| crystal | symmetry | system | functional | remark | result |
|---|---|---|---|---|---|
| MgO in the rock-salt structure with Be occupying 2 of the 16 Mg sites in the cell | - | one quasi-random cell, (111) film at +1% biaxial strain, space group P1, pseudocubic axes a ≤ b ≤ c | LDA | not checked against measurements | a 4.157 angstrom; b-axis lattice constant 4.158 angstrom; unit cell parameter c 4.171 angstrom; volume per f.u. 18.02 Å^3; maximum lattice angle deviation from 90° 1.1 deg |
| Al-doped rutile TiO₂ with 2 Al replacing Ti and 1 O vacancy per 8 formula units | - | lowest arrangement found, (101) film strained 50% of the way to the lattice of IrO2, space group P1, the ideal rutile cell's axes | PBEsol | the same calculation in r2SCAN+rVV10 missed its lab check; r2SCAN+rVV10 missed a lab check of how strain shifts anatase's soft mode; undoped rutile TiO2 comes out much too soft | frequency of the soft mode polarized along a 264 1/cm; b-axis soft-mode frequency 264 1/cm; wavenumber of the soft transverse optical phonon polarised along c 128 1/cm; fraction of the a-axis ionic permittivity due to the soft mode 0.16; soft-mode share of the b-axis lattice permittivity 0.17; Δε_soft/ε_ion along c 0.41 |
| the gas-phase dissociation GeMe(OH) → Ge(OH) + CH3 | - | - | PBE0-D3(BJ)//ωB97X-D3(BJ) | not checked against measurements | BDE(0 K) 2.72 eV |
| amorphous Al₂O₃ with 7.2 OH per 100 Å² of surface | - | reaction O-H* + WCl5 → O-WCl4* + HCl at a full inhibitor layer of acetylacetone (enol) (bound by Hacac + OH* → C5H7O2* + H2O; 3.6 per nm²), 1.11 nm² cell | r2SCAN+rVV10 | not checked against measurements; a surface atom is drawn up, over an unknown barrier; one patch of a glass that a learned potential made; the slab has a lower form | reaction energy before product desorption, relative to the separated reactants -0.44 eV; reaction energy from the separated reactants to the separated products -0.23 eV |
| Si dangling bond (backed by two N and one O) with added H near the interface of Si2N2O on Si(001) | - | 3.5 Å into the amorphous Si2N2O from interface 1 | HSE06 | one site in one model; a lower structure may be missing; not checked against measurements | energy of the passivation reaction with respect to free H₂ molecules, for a Fermi level at the center of the Si bandgap (negative values exothermic) -1.81 eV |
| amorphous In-Ga-Zn oxide (In:Ga:Zn = 3:1:2) | - | O atom (bonded to 2 Ga and 1 Zn; to 1 In, 2 Ga and 1 Zn without the defect; 3.29 Å from the defect) at interstitial H (charge +1; as a hydroxyl; nearest metals Zn at 2.5 Å, In at 2.5 Å, Zn at 2.7 Å, In at 2.8 Å and Ga at 3.5 Å) | r2SCAN | not checked against measurements; a learned potential made the glass; includes a lasting rearrangement of the glass; without the cell's charged background, about 0.2 eV higher per unit of positive charge; with the core hole its sign may differ | O 1s binding energy shift without final-state effects, relative to the O average in the defect-free film 0.31 eV; ΔE_B(O 1s, initial state) with respect to the same site in the defect-free cell 0.48 eV |
| 4H-silicon carbide | P6₃mc | Zn replacing C (ZnC), on the 2b site with 4 Si neighbours at a mean 1.88 Å | DD-RSH-CAM | - | ZPL for capture of a valence-band hole (initial charge state 0) 1.82 eV; d_FC (hole capture, initial charge state 0) 0.30 eV; average vibrational quantum for hole capture by a center of charge 0 82 meV; Huang–Rhys factor S (lower bound, hole capture, q = 0) 3.6; classical activation barrier to radiationless hole capture at a centre of charge 0 1.94 eV; PL peak position for radiative hole capture by the 0 charge state 1.52 eV |
| the reaction BHCl2* → BCl2* + H* on Rh(111) | - | - | harmonic transition-state theory on r2SCAN+rVV10//rev-vdW-DF2 | the same calculation in rev-vdW-DF2 missed its lab check on barriers; the slab's lower magnetic state isn't used | log10 of the forward rate constant in s⁻¹ at 200 °C 13.0; log10 of the forward rate constant in s⁻¹ at 300 °C 13.1; log10 of the forward rate constant in s⁻¹ at 400 °C 13.1; base-10 logarithm of the per-site reverse rate constant in s⁻¹ at 300 °C and unit coverages 10.6; log10 of the reactive uptake coefficient per gas-surface collision at T = 300 °C 0.0 |
| organosilicate glass (SiCOH) with CH3/Si = 2/3 (Si₂₇C₁₈O₄₅H₅₄ model) | - | reaction Si-CH3 + HBr → Si-Br + CH4 of one molecule with one Si-CH3 bond, at one 1.85 Å bond picked as typical, with the attacked Si bonded to 3 O and 1 C, and the leaving C to 3 H and 1 Si at angles of 108°, 112° and 113° to the bond | r2SCAN on r2SCAN+rVV10 geometries | the same calculation in r2SCAN+rVV10 missed its lab check on reaction energies; the glass is a bond-switching model | ΔE_rxn (vs. free molecule + empty glass, by-product removed to the gas phase, negative = favourable) -0.97 eV |
| gaseous MnBr(CO)2 | - | name: bromodicarbonylmanganese | binary-encounter-Bethe (BEB) theory on Hartree-Fock orbitals with an ωB97M-V threshold | not checked against measurements; Hartree-Fock's electronic state may differ from DFT's | peak electron-impact TICS 11.9 Å²; electron ionization (EI) cross-section peak energy 80 eV |
| amorphous TiO₂ with 4.1 OH per 100 Å² of surface | - | tricarbonyl(trimethylenemethane)ruthenium adsorbed on a full inhibitor layer of bis(dimethylamino)dimethylsilane (bound by SiMe2(NMe2)2 + H* → SiC4H12N* + C2H7N; 2.0 per nm²), less one molecule per cell,, 1.46 nm² cell | transition-state theory on rev-vdW-DF2//r2SCAN+rVV10 | not checked against measurements; one patch of a glass that a learned potential made; with estimated vibrations | Arrhenius activation energy of molecular desorption at 250 °C 0.50 eV; log10 of the rate constant for non-dissociative desorption in s⁻¹ at 150 °C 11.6; log10 of the rate constant for non-dissociative desorption in s⁻¹ at 250 °C 12.8 |
| the reaction CH3C(CH2)NC(CH3)NC(CH2)CH3* → CH3C(CH2)NC(CH3)NCCH3* + CH2* on Ni-terminated δ-Ni2Si(100) (axes b < a < c) | - | - | RPBE//rev-vdW-DF2 | - | E_a from the adsorbed reactant 1.42 eV |
| a 3-layer stack of MoSi2N4 in AbBcBbA BaAcAaB AbBcBbA stacking | - | sites lettered from the bottom, anions in capitals | rev-vdW-DF2 with spin-orbit coupling | not checked against measurements | atom-averaged electrostatic potential of layer 2 minus that of layer 1 (counting from the bottom) 5.3 mV; atom-averaged electrostatic potential of layer 3 minus that of layer 2 (counting from the bottom) -5.3 mV |
| bare Ge(100), with buckled dimers (p(2×2)) | - | reaction AsH3 → AsH2* + H*, 1.28 nm² cell | HSE06-D3(BJ)//r2SCAN+rVV10 | r2SCAN+rVV10 missed its lab check on barriers; a lower path may exist | barrier height measured from the adsorbed state 0.50 eV; saddle-point energy relative to the isolated reactants -0.47 eV |
| gaseous C2F2 | - | name: difluoroacetylene | r2SCAN-D4//ωB97X-D3(BJ) | this method's mean absolute error is over its lab check's limit | vertical IP 10.99 eV; adiabatic electron affinity EA_ad 0.86 eV |
| SiF₃⁺ formation from gas-phase SiF₃O (e⁻ + SiF₃O → SiF₃⁺ + O + 2e⁻) | - | - | r2SCAN-D4//ωB97X-D3(BJ) | not checked against measurements | reaction threshold energy from thermochemistry at 0 K 14.18 eV |
| O-vacancy complex with 2 N in place of 2 neighboring O, near the interface between amorphous Al₂O₃ and the amorphous InGaZn₄O₇ beneath it | - | 0.1 Å into the amorphous Al2O3 from interface 1 | TASK | one site in one model; the defect moves or rebonds away from this site; includes a wider rearrangement of the stack; the same calculation in HSE06 missed its lab check | thermodynamic charge-state transition energy (+4/+3) measured from the valence band top of amorphous InGaZn₄O₇ 0.61 eV; thermodynamic charge-state transition energy (+3/0) measured from the valence band top of amorphous InGaZn₄O₇ 0.88 eV |
| Si-doped rutile TiO₂ (1 Si replacing Ti in 8 formula units) | - | (110) film clamped to the lattice of IrO2, space group Cm | LDA | not checked against measurements; for one orientation of the dopants | strain energy referenced to the fully relaxed, stress-free cell 215.3 meV per formula unit; average biaxial stress (+ tensile, − compressive) 11.5 GPa; in-plane strain imposed via the basal lattice parameter (positive = tensile) -1.48 %; in-plane strain ε_c imposed through lattice constant c (tensile > 0) 8.46 % |
| the gas-phase reaction In(nPr)Cl2 → InCl2 + nPr | - | - | a collision-limit estimate on CCSD(T)//PBE0-D3(BJ) | not checked against measurements | common logarithm of an upper bound on the high-pressure-limit rate constant in s⁻¹ at 200 °C -8.7; common logarithm of an upper bound on the high-pressure-limit rate constant in s⁻¹ at 300 °C -3.7; common logarithm of an upper bound on the high-pressure-limit rate constant in s⁻¹ at 400 °C -0.2 |
| IrAl | Pm3̄m | suspended 0.48 nm diameter [100]-oriented nanowire, 4 atoms per repeat, as Al2Ir2, 300 K, current along the wire | PBEsol on rescaled r2SCAN geometries | not checked against measurements | ballistic electrical conductance for a chemical potential shift of -0.2 eV 2.00 G₀; ballistic electrical conductance for a chemical potential shift of -0.1 eV 2.00 G₀; ballistic electrical conductance for a chemical potential shift of +0.1 eV 2.49 G₀; ballistic electrical conductance for a chemical potential shift of +0.2 eV 2.50 G₀ |
| fluorite CoSi₂ Σ11 (113)[11̄0] STGB containing Mn substituted for Co | - | 1.07 solute atoms per nm² | r2SCAN | not checked against measurements | segregation energy relative to the equivalent site in bulk CoSi₂ (negative if bound), most stable site -1.11 eV |
| Sb/1H-MoS₂ free-standing monolayer with two adjacent top-face S monovacancies (one Sb atom) | - | - | RPBE on r2SCAN+rVV10 geometries | not checked against measurements | crossing barrier from the upper face to the lower face, with the landed adatom as initial state 6.06 eV; through-sheet diffusion barrier from below, starting at the landing site 3.79 eV |
| TiN(100) (clean surface) | - | reaction [C4H9S]* + MoCp2H2 → H* + [C4H9S]MoH(C5H5)2 (MoCp2H2 = bis(cyclopentadienyl)dihydridomolybdenum) at a full inhibitor layer of butanethiol (bound by BuSH → C4H9S* + ½ H2; 5.6 per nm²), less one molecule per cell,, 1.78 nm² cell | r2SCAN+rVV10 | not checked against measurements; a higher saddle may lie on the way; from a constrained structure, not a true saddle; the reference layer relaxed to a lower form | saddle-point energy relative to the isolated reactants 2.26 eV; barrier height measured from the adsorbed state 2.76 eV |
| one V atom on free-standing graphene with a 21.8° tilt boundary of pentagons and heptagons | - | where it lands, in a periodic sheet of 96 atoms | r2SCAN+rVV10 | - | Φ (atom side) 3.80 eV |